DFT results

Q: What does r2SCAN meta-GGA give for Sr2TiNbO6 in I4/m (-1% uniaxial strain along [100])?
A: The N(E) within ~0.2 eV of EF is 0.219 states/eV per atom, the ΔE vs. the undeformed cell is 1.041 meV/atom and the uniaxial stress (tension positive) is -2.413 GPa.

Q: What does revPBE give for ordered MoGe0.5Sn0.5 in P3m1?
A: The N(E) within ~0.2 eV of EF is 0.413 states/eV per atom and the average electron speed at the Fermi level is 3.450 10⁵ m/s.

Task: estimate the r2SCAN+rVV10 result for Pb2SiGe3 in P3m1 (on the lattice of Sn2SiGe3).
Answer: N(E) within ~0.2 eV of EF 0.090 states/eV per atom

Q: What does PW91 give for BaZrTe3 in P63/mmc?
A: The N(E) within ~0.2 eV of EF is 0.395 states/eV per atom.

Task: estimate the GGA-PBEsol result for ordered Ta1.5Nb1.5Ge in R32.
Answer: N(E) within ~0.2 eV of EF 1.216 states/eV per atom

Task: estimate the GGA-PBE result for PtNiSi2 in Pmc2_1 (-1.5% biaxial strain in the (100) plane).
Answer: N(E) within ~0.2 eV of EF 0.237 states/eV per atom, ΔE vs. the undeformed cell 4.540 meV/atom and average in-plane stress (tensile positive) -3.542 GPa

Task: estimate the GGA-PBEsol result for Fe3ScC in Pm-3m (on the lattice of Fe3AlC).
Answer: N(E) within ~0.2 eV of EF 1.124 states/eV per atom, GH 158.7 GPa, Young's modulus (Voigt–Reuss–Hill average) 404.2 GPa, C11 590.8 GPa, C12 150.1 GPa and C44 127.1 GPa

Q: What does vdW-DF2 give for NiMn in R-3m (remark: doubtful: it relaxed to a cell whose proportions differ from the given one's by over 8%)?
A: The N(E) within ~0.2 eV of EF is 0.900 states/eV per atom, the average electron speed at the Fermi level is 3.539 10⁵ m/s, the spin polarisation near the Fermi level is -48.39 % and the maximum spin magnetic moment on a single atom is 3.505 Bohr magnetons.

Task: estimate the GGA-PBE result for CoZnO2 in P3m1 (+1.5% biaxial strain in the (0001) plane) (remark: not the ground state; doubtful).
Answer: N(E) within ~0.2 eV of EF 0.358 states/eV per atom and spin polarisation near the Fermi level -95.91 %

Task: estimate the revTPSS result for AgLiTa2S6 in Cmmm (at 3 GPa).
Answer: N(E) within ~0.2 eV of EF 0.197 states/eV per atom

Q: What does r2SCAN meta-GGA give for hexagonal close-packed Ir?
A: The N(E) within ~0.2 eV of EF is 1.153 states/eV per atom and the ΔE vs. FCC is 89.40 meV/atom.

Task: estimate the LAK result for CoPdSi2 in P21 (+1% biaxial strain in the (001) plane, other dimensions held).
Answer: N(E) within ~0.2 eV of EF 0.424 states/eV per atom